{"formula": "scheelite-type BaO4W", "sg": "I4_1/a", "xc": "r2SCAN+rVV10", "volume [Å³ per atom]": 17}
{"formula": "tetragonal AuDyInPt", "sg": "P4_2/mmc", "xc": "PBE", "volume [Å³ per atom]": 21}